Computed values

With PET-OMat-S (machine-learned potential), we obtain for Sb on the Pt site in sudovikovite (platinum diselenide) (1 in 9) (remark: doubtful: it includes the strain energy of another functional's geometry) a substitutional energy of 0.92 eV.
With GGA-PBEsol, we obtain for Ru on the Ir site (site 1 of 2) in tetragonal Sc4Ir3Ni (space group I4/mmm) (1 in 12) a substitutional energy of 0.84 eV.
With vdW-DF2, we obtain for In on the Au site (5-fold site) in orthorhombic Sr2Au3AgGa4 (space group C222) (1 in 9) a substitutional energy of 0.98 eV.
Calculations on Li substituting for Mg in MgAg2TeSe4 (space group Imma) (1 in 4) with GGA-PBEsol yield a substitutional energy of 0.69 eV.
With r2SCAN-L, we obtain for Al on the Ge site (9-fold site) in monoclinic Sc3Pd2Ge4 (space group C2/m) (1 in 12) (remark: doubtful: it includes the strain energy of another functional's geometry) a substitutional energy of 0.15 eV.
Calculations on I on the Te site (next to 3 Ge and 3 Te) in rhombohedral GST124 (space group R-3m) (1 in 16) with revTPSS (remark: doubtful: it includes the strain energy of another functional's geometry) yield a substitutional energy of -0.30 eV.
Calculations on Al on the W site in hexagonal tungsten disilicide (1 in 9) with HSE (remark: doubtful: it includes the strain energy of another functional's geometry) yield a substitutional energy of 3.39 eV.
Calculations on La substituting for Y (site 2 of 2) in YInO3 (space group P63cm) (1 in 6) with HSE yield a substitutional energy of 0.45 eV.